## Hf3RhCu2Al3 (P-62m)
r2SCAN results
ΔH_f: -0.62 eV/atom

## In4SnSe7 (Pc)
r2SCAN+rVV10 results
ΔH_f: -0.62 eV/atom

## Ti5WAl2 (I4/mmm)
r2SCAN results
ΔH_f: -0.26 eV/atom

## Fe3O2F4 (C2)
r2SCAN+U results
ΔH_f: -2.22 eV/atom

## HfNbFe2 (Fm-3m)
r2SCAN results
ΔH_f: -0.03 eV/atom

## K2PbNb2O7 (I4/mmm)
r2SCAN results
ΔH_f: -2.49 eV/atom

## Na6ZnTe4 (P63mc)
r2SCAN+rVV10 results
ΔH_f: -1.00 eV/atom

## BaY2F8 (I-42m)
r2SCAN results
ΔH_f: -4.29 eV/atom

## Ag5F8 (C2/m)
r2SCAN results
ΔH_f: -1.23 eV/atom

## olivine-type CaCoGeO4
r2SCAN+U results
ΔH_f: -2.24 eV/atom

## AuAlBi (P4/nmm)
r2SCAN results
ΔH_f: -0.15 eV/atom

## Au4In3Ga4 (Immm)
r2SCAN results
ΔH_f: -0.17 eV/atom

## La6CuSe5 (C2/m)
r2SCAN+rVV10 results
ΔH_f: -1.90 eV/atom

## HfPd5Sn (P4/mmm)
r2SCAN results
ΔH_f: -0.71 eV/atom

## LaPuNIBr2 (C2/m)
r2SCAN+rVV10 results
ΔH_f: -1.94 eV/atom

## Sr3Zn9In2 (Immm)
r2SCAN results
ΔH_f: -0.25 eV/atom

## RbCrAs2O7 (P-1)
r2SCAN+U results
ΔH_f: -1.83 eV/atom

## LaCoAl4 (Cmcm)
r2SCAN results
ΔH_f: -0.45 eV/atom

## Cs3Hg2Cl7 (I4/mmm)
r2SCAN+rVV10 results
ΔH_f: -1.65 eV/atom

## KCuC2 (P42/mmc)
r2SCAN results
ΔH_f: 0.23 eV/atom

## BiCo2O6 (P-31m)
r2SCAN+U results
ΔH_f: -0.98 eV/atom

## Mg2RhAg2 (Cmmm)
r2SCAN results
ΔH_f: -0.24 eV/atom

## Ba7H12Cl2 (P-6)
r2SCAN results
ΔH_f: -0.99 eV/atom

## Sr3Re2O9 (R-3m)
r2SCAN results
ΔH_f: -2.50 eV/atom

## BaTe2 (C2/m)
r2SCAN+rVV10 results
ΔH_f: -1.35 eV/atom

## Tl3Mn2PaS6 (C2/m)
r2SCAN results
ΔH_f: -1.09 eV/atom

## Na2Ce2US6 (C2/m)
r2SCAN+rVV10 results
ΔH_f: -1.96 eV/atom

## MgPd8Sb2 (Immm)
r2SCAN results
ΔH_f: -0.47 eV/atom

## Sr5Al2Si7 (C2/m)
r2SCAN results
ΔH_f: -0.44 eV/atom

## NaAgGaCl5 (C2/c)
r2SCAN+rVV10 results
ΔH_f: -1.37 eV/atom

## Y2Sc (R3m)
r2SCAN results
ΔH_f: 0.05 eV/atom

## CaAgSn (P-6m2)
r2SCAN results
ΔH_f: -0.55 eV/atom